PBEsol+DMFT gives Sn3NbGa2N2 [P3m1] a largest lasting magnetic moment of any d shell in the paramagnetic regime of 0.059 μ_B, a largest equal-time local magnetic moment of any d shell of 1.627 μ_B and a quasiparticle mass renormalization of 1.036.

PBEsol+DMFT predicts that RhAl [P4₂/mmc, no. 131] has a largest lasting magnetic moment of any d shell in the paramagnetic regime of 0.066 μ_B, a largest equal-time local magnetic moment of any d shell of 1.183 μ_B and a quasiparticle mass renormalization of 1.126.

PBEsol+DMFT predicts that Mn2CoGe [F-43m] has a largest lasting magnetic moment of any d shell in the paramagnetic regime of 3.327 μ_B and a largest equal-time local magnetic moment of any d shell of 3.528 μ_B.

PBEsol+DMFT predicts that CoPtSe₄ [P2/m, no. 10] (uniaxial [010] strain of +3%) has a largest lasting magnetic moment of any d shell in the paramagnetic regime of 0.072 μ_B, a largest equal-time local magnetic moment of any d shell of 1.346 μ_B and a quasiparticle mass renormalization of 1.129.

PBEsol+DMFT predicts that Cr₄N [Cmmm, no. 65] (at p = 2.5 GPa) has a largest lasting magnetic moment of any d shell in the paramagnetic regime of 0.494 μ_B, a largest equal-time local magnetic moment of any d shell of 2.111 μ_B and a quasiparticle mass renormalization of 1.505.

PBEsol+DMFT predicts that KRhSe2 [R-3m] has a largest lasting magnetic moment of any d shell in the paramagnetic regime of 0.000 μ_B and a largest equal-time local magnetic moment of any d shell of 1.168 μ_B.

PBEsol+DMFT gives SrRhCoAs₂ [I4̄m2, no. 119] a largest lasting magnetic moment of any d shell in the paramagnetic regime of 0.363 μ_B, a largest equal-time local magnetic moment of any d shell of 1.477 μ_B and a quasiparticle mass renormalization of 1.337.

PBEsol+DMFT predicts that D022 TiAl₃ has a largest lasting magnetic moment of any d shell in the paramagnetic regime of 0.151 μ_B, a largest equal-time local magnetic moment of any d shell of 1.669 μ_B and a quasiparticle mass renormalization of 1.138.

PBEsol+DMFT predicts that Ti₂MoGe₂Si₄ [C222, no. 21] has a largest lasting magnetic moment of any d shell in the paramagnetic regime of 0.087 μ_B, a largest equal-time local magnetic moment of any d shell of 1.719 μ_B and a quasiparticle mass renormalization of 1.095.

PBEsol+DMFT predicts that RuRhAl [Cmcm, no. 63] has a largest lasting magnetic moment of any d shell in the paramagnetic regime of 0.212 μ_B, a largest equal-time local magnetic moment of any d shell of 1.515 μ_B and a quasiparticle mass renormalization of 1.234.

PBEsol+DMFT predicts that CaCo2SiSb [I4mm] (-1.2% biaxial strain in the (001) plane) has a largest lasting magnetic moment of any d shell in the paramagnetic regime of 0.155 μ_B, a largest equal-time local magnetic moment of any d shell of 1.366 μ_B and a quasiparticle mass renormalization of 1.336.

PBEsol+DMFT predicts that In₂MnZnF₆ [Fm3̄m, no. 225] ((110)-plane biaxial strain: -1%) has a largest lasting magnetic moment of any d shell in the paramagnetic regime of 4.911 μ_B and a largest equal-time local magnetic moment of any d shell of 4.920 μ_B.

PBEsol+DMFT gives V3S5Se [P3m1] a largest lasting magnetic moment of any d shell in the paramagnetic regime of 0.487 μ_B, a largest equal-time local magnetic moment of any d shell of 1.828 μ_B and a quasiparticle mass renormalization of 1.490.

PBEsol+DMFT gives B27 TiSi a largest lasting magnetic moment of any d shell in the paramagnetic regime of 0.000 μ_B, a largest equal-time local magnetic moment of any d shell of 1.638 μ_B and a quasiparticle mass renormalization of 1.138.

PBEsol+DMFT predicts that PdSbAs [Pmn2₁, no. 31] has a largest lasting magnetic moment of any d shell in the paramagnetic regime of 0.009 μ_B, a largest equal-time local magnetic moment of any d shell of 0.819 μ_B and a quasiparticle mass renormalization of 1.012.

PBEsol+DMFT predicts that BaLaCoSe₄ [I4mm, no. 107] has a largest lasting magnetic moment of any d shell in the paramagnetic regime of 0.666 μ_B, a largest equal-time local magnetic moment of any d shell of 1.508 μ_B and a quasiparticle mass renormalization of 1.705.

PBEsol+DMFT predicts that Cr₃Co₄Zn [R3̄m, no. 166] has a largest lasting magnetic moment of any d shell in the paramagnetic regime of 1.923 μ_B, a largest equal-time local magnetic moment of any d shell of 2.723 μ_B and a quasiparticle mass renormalization of 3.176.

PBEsol+DMFT predicts that WMnFeAl [F4̄3m, no. 216] ((001)-plane biaxial strain: -1%) has a largest lasting magnetic moment of any d shell in the paramagnetic regime of 0.084 μ_B, a largest equal-time local magnetic moment of any d shell of 1.766 μ_B and a quasiparticle mass renormalization of 1.233.

PBEsol+DMFT gives VZn2Ga [P4/mmm] a largest lasting magnetic moment of any d shell in the paramagnetic regime of 0.318 μ_B, a largest equal-time local magnetic moment of any d shell of 1.971 μ_B and a quasiparticle mass renormalization of 1.362.

PBEsol+DMFT predicts that RuPt₂Au [P4/mmm, no. 123] has a largest lasting magnetic moment of any d shell in the paramagnetic regime of 0.322 μ_B, a largest equal-time local magnetic moment of any d shell of 1.622 μ_B and a quasiparticle mass renormalization of 1.162.

PBEsol+DMFT predicts that TaWMoAs₃ [R3, no. 146] has a largest lasting magnetic moment of any d shell in the paramagnetic regime of 0.143 μ_B, a largest equal-time local magnetic moment of any d shell of 1.764 μ_B and a quasiparticle mass renormalization of 1.055.

PBEsol+DMFT gives AgMnInTe₃ [P1, no. 1] ((100)-plane biaxial strain: +3%) a largest lasting magnetic moment of any d shell in the paramagnetic regime of 4.811 μ_B and a largest equal-time local magnetic moment of any d shell of 4.832 μ_B.

PBEsol+DMFT gives CaCo₂Ge₂ [I4/mmm, no. 139] a largest lasting magnetic moment of any d shell in the paramagnetic regime of 0.110 μ_B, a largest equal-time local magnetic moment of any d shell of 1.392 μ_B and a quasiparticle mass renormalization of 1.289.

PBEsol+DMFT predicts that Ta₂VMoGa₂ [P4̄m2, no. 115] (in the Hf₂VMoGa₂ lattice) has a largest lasting magnetic moment of any d shell in the paramagnetic regime of 0.148 μ_B, a largest equal-time local magnetic moment of any d shell of 1.829 μ_B and a quasiparticle mass renormalization of 1.099.

PBEsol+DMFT gives La2Mn2O3Te2 [I4/mmm] (-2.4% biaxial strain in the (100) plane, other dimensions held) a largest lasting magnetic moment of any d shell in the paramagnetic regime of 4.752 μ_B and a largest equal-time local magnetic moment of any d shell of 4.778 μ_B.

PBEsol+DMFT predicts that HfNb₂ [P6̄m2, no. 187] has a largest lasting magnetic moment of any d shell in the paramagnetic regime of 0.180 μ_B, a largest equal-time local magnetic moment of any d shell of 1.757 μ_B and a quasiparticle mass renormalization of 1.101.

PBEsol+DMFT predicts that ordered TiSi₀.₅Ge₁.₅ [P3m1, no. 156] has a largest lasting magnetic moment of any d shell in the paramagnetic regime of 0.068 μ_B and a largest equal-time local magnetic moment of any d shell of 1.577 μ_B.

PBEsol+DMFT gives MgRuGa [Cmcm, no. 63] a largest lasting magnetic moment of any d shell in the paramagnetic regime of 0.094 μ_B, a largest equal-time local magnetic moment of any d shell of 1.378 μ_B and a quasiparticle mass renormalization of 1.137.

PBEsol+DMFT predicts that ZrNbC2 [R-3m] has a largest lasting magnetic moment of any d shell in the paramagnetic regime of 0.053 μ_B, a largest equal-time local magnetic moment of any d shell of 1.645 μ_B and a quasiparticle mass renormalization of 1.037.

PBEsol+DMFT gives γ-MoC a largest lasting magnetic moment of any d shell in the paramagnetic regime of 0.079 μ_B, a largest equal-time local magnetic moment of any d shell of 1.704 μ_B and a quasiparticle mass renormalization of 1.063.

PBEsol+DMFT gives NbMoCu₆ [P4/mmm, no. 123] (in the NbMoAl₆ lattice) a largest lasting magnetic moment of any d shell in the paramagnetic regime of 2.504 μ_B and a largest equal-time local magnetic moment of any d shell of 2.973 μ_B.

PBEsol+DMFT predicts that WCo₂Al₃ [P4/mmm, no. 123] has a largest lasting magnetic moment of any d shell in the paramagnetic regime of 0.234 μ_B, a largest equal-time local magnetic moment of any d shell of 1.316 μ_B and a quasiparticle mass renormalization of 1.384.